DFT results

Within HSE06 on r2SCAN geometries, an O atom (bonded to 1 In, 1 Ga and 2 Zn at 1.86 to 2.22 Å) in amorphous phase of InGaZnO4 (3 K/ps quench) (pristine, quenched model 5) (remark: such values missed their lab check; a learned potential made the glass) is found to have an electric quadrupole coupling constant C_Q of the O-17 nucleus of 2.04 MHz. An O atom (bonded to 2 In and 1 Ga at 1.84 to 2.19 Å) in non-crystalline In–Ga–Zn oxide with [In]:[Ga]:[Zn] = 1:3:2 (pristine, quenched model 4) was studied in r2SCAN (remark: such values missed their lab check; a learned potential made the glass), where its electric quadrupole coupling constant C_Q of the O-17 nucleus equals 5.01 MHz and its ηQ equals 0.43. An O atom (bonded to 2 In and 1 Ga; 3.62 Å from the defect) at interstitial H (charge -1; as a hydroxyl; nearest metals Zn at 2.4 Å, Ga at 2.5 Å, In at 2.5 Å, In at 3.0 Å and Ga at 3.2 Å) in amorphous In-Ga-Zn oxide (In:Ga:Zn = 2:2:1) was studied in HSE06 on r2SCAN geometries (remark: such values missed their lab check; a learned potential made the glass; it may ionize in a larger cell; metals trap two of the electrons, and in HSE06 such forms are almost never as stable as charge +1), where its electric quadrupole coupling constant C_Q of the O-17 nucleus equals 3.68 MHz. Within r2SCAN with semicore states, an O atom (bonded to 3 In at 2.03 to 2.11 Å) in amorphous In-Ga-Zn oxide (In:Ga:Zn = 3:1:1) (defect-free, quenched sample 3) (remark: such values missed their lab check; a learned potential made the glass) is found to have an electric quadrupole coupling constant C_Q of the O-17 nucleus of 5.02 MHz. An O atom (bonded to 3 In and 1 Zn; 2.74 Å from the defect) at an O vacancy holding two H (charge +2; as one H on metal and a hydroxyl; the missing O was bonded to 4 In; nearest metals In at 2.0 Å, In at 2.3 Å, In at 2.4 Å, In at 2.7 Å and In at 3.6 Å) in non-crystalline In–Ga–Zn oxide with [In]:[Ga]:[Zn] = 2:1:1 was studied in LAK on r2SCAN geometries (remark: such values missed their lab check; a learned potential made the glass), where its electric quadrupole coupling constant C_Q of the O-17 nucleus equals 2.84 MHz. Within LAK on r2SCAN geometries, an O atom (bonded to 1 In, 2 Ga and 1 Zn at 1.88 to 2.28 Å) in non-crystalline In–Ga–Zn oxide with [In]:[Ga]:[Zn] = 1:2:1 (pristine, quenched model 3) (remark: such values missed their lab check; a learned potential made the glass) is found to have an electric quadrupole coupling constant C_Q of the O-17 nucleus of 1.17 MHz. Within r2SCAN, an O atom (bonded to 2 Ga and 2 Zn; 3.09 Å from the defect) at an O vacancy holding one H (charge +1; as H on metal; the missing O was bonded to 2 In and 1 Ga; nearest metals In at 2.0 Å, In at 2.4 Å, Ga at 2.4 Å, Ga at 3.2 Å and Zn at 3.5 Å) in non-crystalline In–Ga–Zn oxide with [In]:[Ga]:[Zn] = 3:1:2 (remark: such values missed their lab check; a learned potential made the glass) is found to have an electric quadrupole coupling constant C_Q of the O-17 nucleus of -3.18 MHz and a ηQ of 0.62. Within LAK on r2SCAN geometries, an O atom (bonded to 1 Ga and 3 Zn; 3.10 Å from the defect) at an O vacancy holding one H (charge -1; as H on metal; the missing O was bonded to 1 Ga and 3 Zn; nearest metals Ga at 1.7 Å, Zn at 2.0 Å, Zn at 2.5 Å, Zn at 2.6 Å and Zn at 3.3 Å) in non-crystalline In–Ga–Zn oxide with [In]:[Ga]:[Zn] = 1:1:4 (remark: such values missed their lab check; a learned potential made the glass; it may ionize in a larger cell; metals trap two of the electrons, and in HSE06 such forms are almost never as stable as charge +1; includes a lasting rearrangement of the glass) is found to have an electric quadrupole coupling constant C_Q of the O-17 nucleus of -2.20 MHz. An O atom (bonded to 2 In and 2 Zn; to 3 In and 1 Zn without the defect; 2.13 Å from the defect) at an O vacancy (charge +2; the missing O was bonded to 2 In and 2 Zn; nearest metals Zn at 2.1 Å, In at 2.3 Å, In at 2.5 Å, Zn at 3.0 Å and Zn at 3.1 Å) in amorphous indium zinc oxide with an atomic In:Zn ratio of 1:1 was studied in r2SCAN (remark: such values missed their lab check; a learned potential made the glass), where its electric quadrupole coupling constant C_Q of the O-17 nucleus equals -2.24 MHz and its ηQ equals 0.86. An O atom (bonded to 4 In; 2.65 Å from the defect) at interstitial H (charge -1; as H on metal; nearest metals In at 1.8 Å, In at 2.0 Å, Ga at 3.2 Å, In at 3.3 Å and Zn at 3.5 Å) in non-crystalline In–Ga–Zn oxide with [In]:[Ga]:[Zn] = 10:1:1 was studied in r2SCAN (remark: such values missed their lab check; a learned potential made the glass; usually not the lowest form at this charge), where its electric quadrupole coupling constant C_Q of the O-17 nucleus equals 3.27 MHz and its ηQ equals 0.37. Within r2SCAN, an O atom (bonded to 3 Ga; 2.96 Å from the defect) (the higher in coupling of 2 such) at an O vacancy (charge 0; the missing O was bonded to 3 Ga; nearest metals Ga at 1.2 Å, Ga at 1.9 Å, Ga at 2.5 Å, Ga at 3.3 Å and Ga at 3.4 Å) in amorphous Ga2O3 (remark: such values missed their lab check; a learned potential made the glass; includes a lasting rearrangement of the glass) is found to have an electric quadrupole coupling constant C_Q of the O-17 nucleus of 5.40 MHz and a ηQ of 0.50. An O atom (bonded to 2 In and 1 Ga at 1.86 to 2.13 Å) in non-crystalline In–Ga–Zn oxide with [In]:[Ga]:[Zn] = 1:1:2 (pristine, quenched model 2) was studied in r2SCAN with semicore states (remark: such values missed their lab check; a learned potential made the glass), where its electric quadrupole coupling constant C_Q of the O-17 nucleus equals 5.67 MHz. Within HSE06 on r2SCAN geometries, an O atom (bonded to 3 Ga; 2.44 Å from the defect) at an O vacancy holding two H (charge +2; as one H on metal and a hydroxyl; the missing O was bonded to 3 Ga; nearest metals Ga at 2.0 Å, Ga at 2.2 Å, Ga at 2.6 Å, Ga at 3.2 Å and Ga at 3.4 Å) in amorphous In-Ga oxide (In:Ga = 1:5) (remark: such values missed their lab check; a learned potential made the glass) is found to have an electric quadrupole coupling constant C_Q of the O-17 nucleus of 7.06 MHz. Within r2SCAN, an O atom (bonded to 2 In and 1 Ga; 2.76 Å from the defect) at an O vacancy holding two H (charge +2; as one H on metal and a hydroxyl; the missing O was bonded to 1 In and 2 Ga; nearest metals Ga at 1.7 Å, Ga at 2.2 Å, In at 2.4 Å, In at 3.2 Å and Ga at 3.4 Å) in amorphous indium gallium oxide with an atomic In:Ga ratio of 3:1 (remark: such values missed their lab check; a learned potential made the glass; includes a lasting rearrangement of the glass) is found to have an electric quadrupole coupling constant C_Q of the O-17 nucleus of 4.69 MHz and a ηQ of 0.65.